First-principles data

Q: What does LDA on r2SCAN+rVV10 geometries give for the W/o-Hf0.5Zr0.5O2/W stack in short circuit ((001)-oriented Pca2_1 film, (110)-oriented metal) (8 cation planes, ordered alloy, coherently strained bcc W, abrupt single-domain, P (vs cubic fluorite) from bottom to top, O_i between cation planes 5 and 6 from the bottom, 1 per 79 Å², neutral cell) (remark: not checked against measurements; includes a change in the film far from the defect)?
A: The uncorrected formation energy of the extra O referenced to O2 at 0 K is -1.43 eV.